Formula & Space group & System & Functional & Remark & Result \\
\hline
CsRbPb2Bi2 & Imm2 & - & PET-OMAD-S (machine-learned potential) & - & compression modulus 9 GPa \\
SbP & P-1 & - & SOGGA & - & D(E) averaged from about 0.4 eV below to about 0.4 eV above EF 0.237 states/eV per atom \\
ordered Si0.5Ge0.3Sn0.2 & Cm & Vac_Sn[0] (next to 4 Ge), 30-atom supercell, elemental reference states & optB88-vdW & doubtful: it includes the strain energy of another functional's geometry & energy of formation 1.64 eV \\
V4MoCr3 & Pmmm & neutral Cr vacancy (14-fold site), 32-atom cell, from the pure elements & TM & doubtful: it includes the strain energy of another functional's geometry & energy of formation 3.27 eV \\
Ti4Nb3N7 & C2/m & Vac_N[0] (site 4 of 4), 42-atom simulation cell & DFT (r2SCAN) & - & average outward displacement of the defect's nearest neighbors 0.052 Å; maximum host-atom displacement 0.129 Å \\
Sr4SbP2 & I-42d & P_Sb[0], 28-atom supercell, elemental reference states & MACE-MPA-0 (machine-learned potential) & - & energy of formation 0.06 eV \\
CaCrF5 & C2/c & - & MS0 & - & net magnetic moment μ 0.43 Bohr magnetons per atom \\
ScNb2Rh9 & P4/mmm & Nb_Sc[0], 48-atom simulation cell & r2SCAN+SOC & - & D(E) averaged from about 0.4 eV below to about 0.4 eV above EF 0.692 states/eV per atom \\
NbSnPt2S8 & C2/m & Vac_S[0] (site 3 of 4), 24-atom simulation cell & DFT (r2SCAN) & - & D(E) averaged from about 0.4 eV below to about 0.4 eV above EF 0.308 states/eV per atom \\
Hf3Zr2C2N3 & R3m & - & DFT (PBEsol) & - & formation energy from the elements -1.58 eV atom⁻¹ \\
ZnMn3O7 & R-3 & - & PBEsol+DMFT & not the ground state & largest persistent d-electron local moment in the paramagnet 2.933 μB; largest instantaneous d-shell magnetic moment 3.135 μB \\
Au2Ag & Fddd & - & OFR2 & - & D(E) averaged from about 0.4 eV below to about 0.4 eV above EF 0.297 states/eV per atom \\
wurtzite ZnSe & P63mc & Sn substituting for Zn, 1 in 18 & vdW-DF-cx & doubtful: it includes the strain energy of another functional's geometry & substitution energy 1.71 eV \\
Pt3S2O2 & P4232 & - & r2SCAN-L & doubtful: it includes the strain energy of another functional's geometry & formation energy referenced to the Pm-3n phases of Pt3O4 and Pt3S4 221.7 meV per atom \\
Fe2Pt4Ni3 & C2/m & neutral Fe-on-Ni antisite (next to 4 Fe and 8 Pt), 36-atom cell & DFT (r2SCAN) & - & D(E) averaged from about 0.4 eV below to about 0.4 eV above EF 0.741 states/eV per atom; spin polarisation of the electronic states near the Fermi level -60.17 %; net spin magnetic moment per cell 43.49 μB; highest spin magnetic moment among all atomic sites 3.379 μB \\
D019 MoCo3 & - & Al_Mo, dopant: Al, 16.7% & SOGGA & - & D(E) averaged from about 0.4 eV below to about 0.4 eV above EF 1.005 states/eV per atom; net spin magnetic moment per cell 0.001 μB; highest spin magnetic moment among all atomic sites 0.000 μB \\